| Compound | Case | Method | Remark | net Bader charge of the hafnium atom in the ground state [e] | Q_Bader of Hf (final state, incl. core-hole charge) [e] |
|---|---|---|---|---|---|
| hydroxylated (-111) surface of monoclinic HfO2 with 2.3 terminal and 2.3 bridging OH groups per nm² | surface Hf atom (bonded to 7 O, and to Cl of the adsorbate; 2.0 Å below the adsorbate-free surface's top heavy atom) beside intact adsorbed Si2Cl6, adsorbed at a surface density of 0.76 × 10¹⁴ per cm² | r²SCAN on r²SCAN+rVV10 geometries | partly dissociated, with a bond stretched by over 18%; at best metastable, as a reacted form is lower | 2.63 | 2.75 |